With r²SCAN, we obtain for Ga3Al19In2Sb24 (P3, trigonal) (long dopant–dopant distance) a pair association energy (negative favors association) of -0.003 eV.

With MS-B86bl, we obtain for In substituting for Zr in Rb2ZrCl4Br2 (C2/m) (1 in 4) (remark: doubtful: it includes the strain energy of another functional's geometry) an energy of substitution of 5.84 eV.

With PBEsol, we obtain for HgBiAs (P3m1, trigonal) a compression modulus of 38 GPa.

Calculations on Ni substituting for Hf in HfS3 (P21/m) (1 in 8) with HSE06 yield a computed gap between the highest occupied and lowest unoccupied levels of 0.880 eV.

With MGGAC, we obtain for Ti3Ir2Pd (P4/mmm) an electronic density of states near the Fermi level (within about 0.2 eV) of 1.050 states/eV per atom.

With SOGGA, we obtain for neutral Se on the Te site in MgCd2Se2Te (P3m1, trigonal) (pure-element reservoirs, 24-atom supercell) an E_f of -0.45 eV.

Calculations on a (100) slab of HfAsP (P4/nmm, tetragonal) (14.3 Å thin film) with LDA yield an electronic density of states near the Fermi level (within about 0.2 eV) of 0.335 states/eV per atom.

Calculations on a neutral Se-site vacancy in CuSeO4 (C2/c, monoclinic) (pure-element reservoirs, 36-atom supercell) with PBEsol (remark: doubtful) yield an E_f of 3.55 eV.

With r²SCAN, we obtain for Ti replacing Sc in a sheet of ScSe2 (1-in-12 replacement) an energy of substitution of 1.59 eV.

Calculations on Rh replacing Pt in cooperite (PtS) (1-in-16 replacement) with HSE06 yield a computed largest energy gap near the Fermi level of 1.360 eV, a computed gap between the highest occupied and lowest unoccupied levels of 1.360 eV, a cell spin magnetic moment of 1 μ_B and a largest single-site spin moment (m_max) of 0.718 μ_B. When undoped PtS (P42/mmc) is measured, the band gap is 0.64 eV (thermal gap).

With MS-PBEl, we obtain for CaAg4P2 (Cmmm, orthorhombic) (remark: doubtful: it includes the strain energy of another functional's geometry) a formation energy of -0.29 eV per atom.

Calculations on a (001) slab of NbPtGe (Pnma, orthorhombic) (15.0 Å thin film) with HSE06 yield an electron work function of 4.57 eV.

With PBEsol, we obtain for a neutral Si-site vacancy (site 6 of 7) in Ti3VGeSi7 (P2, monoclinic) (36-atom simulation cell) an electronic density of states near the Fermi level (within about 0.4 eV) of 0.434 states/eV per atom.

With HSE06, we obtain for a (11-20) slab of BaZn2Al (R-3m, rhombohedral) (4.4 Å thin film) an electron work function of 3.30 eV.

Calculations on a (010) slab of Zn2HfO4 (Pbam, orthorhombic) (9.6 Å thin film) with HSE06 yield a valence band maximum below the vacuum level of 6.91 eV.

With r²SCAN, we obtain for a (001) slab of TiPd8 (I4/mmm, tetragonal) (7.7 Å thin film) an electronic density of states near the Fermi level (within about 0.2 eV) of 0.893 states/eV per atom.

With r²SCAN, we obtain for Hf3ZrO8 (I-42m, tetragonal) a ρ of 9.469 g/cc, an average distance from each atom to its closest neighbor of 2.052 Å, an a of 5.051 Å, a c-axis lattice parameter of 10.38 Å, an average distance d_avg from Hf to the 4 nearest atoms of 2.050 Å and an average distance d_avg from Zr to the 4 nearest atoms of 2.078 Å.

With r²SCAN, we obtain for the (100) surface of YAgS2 (C2) (10.0 Å film) a valence band maximum below the vacuum level of 6.25 eV.

With r²SCAN, we obtain for a (100) slab of Ga8Al3 (C2/m, monoclinic) (4.3 Å thin film) (remark: doubtful) an electron work function of 4.54 eV.

With r²SCAN, we obtain for Ga substituting for Fe (next to 8 Fe) in Fe3Ge (Fm-3m) (1 in 24) an a of 5.776 Å, an average bond length at the dopant site (8 nearest neighbors) of 2.449 Å and a change in average atomic volume of 1.216 %.

With r²SCAN, we obtain for the (11-20) surface of Ta2VC2 (R-3m) (7.7 Å film) a surface energy σ of 3.57 J m⁻².

Calculations on a neutral Ag-site vacancy (site 3 of 3) in La4Pd2Ag5 (P-1, triclinic) (33-atom simulation cell) with HSE06 yield an electronic density of states near the Fermi level (within about 0.4 eV) of 0.589 states/eV per atom.

Calculations on the (11-20) surface of LaAuO (R-3m) (8.1 Å film) with vdW-DF2 yield a valence band maximum below the vacuum level of 3.92 eV.

Calculations on a (11-20) slab of KZnP (P6_3/mmc, hexagonal) (10.1 Å thin film) with rVV10 yield a valence band maximum below the vacuum level of 4.06 eV.

With HSE06, we obtain for Hf replacing Sr in SrCoGa5 (P4/mmm, tetragonal) (1-in-4 replacement) an electronic density of states near the Fermi level (within about 0.4 eV) of 0.267 states/eV per atom.

With PBEsol+DMFT, we obtain for FeRhCo2 (I-4m2, tetragonal) a max. long-lived d moment (PM state) of 2.149 μ_B and a highest instantaneous on-site magnetic moment of the d electrons of 2.578 μ_B.

With PBEsol+DMFT, we obtain for Mn2ZrCSi (Cmcm, orthorhombic) a max. long-lived d moment (PM state) of 0.779 μ_B and a highest instantaneous on-site magnetic moment of the d electrons of 2.035 μ_B.

With HSE06, we obtain for Sn substituting for Al in Hf2PdAl3 (P63/mmc) (1 in 18) an electronic density of states near the Fermi level (within about 0.4 eV) of 0.587 states/eV per atom.

With r2SCAN+D3(BJ)-ATM, we obtain for a neutral La interstitial in La6Ga2NO (Fm-3m, cubic) (pure-element reservoirs, 30-atom supercell) (remark: doubtful: it includes the strain energy of another functional's geometry) an E_f of 2.93 eV.

With r²SCAN, we obtain for the (100) surface of LaCN2F (Cmcm) (5.8 Å film) a valence band maximum below the vacuum level of 4.92 eV.

Calculations on a neutral Zr-site vacancy in rock-salt ZrN (Fm-3m, cubic) (32-atom simulation cell) with r²SCAN yield an average outward relaxation of the first-neighbor shell around the defect of 0.072 Å and a maximum host-atom displacement of 0.072 Å.

With HSE06, we obtain for Ba2ZnSn (Fm-3m, cubic) (remark: doubtful) a computed gap between the highest occupied and lowest unoccupied levels of 0.145 eV.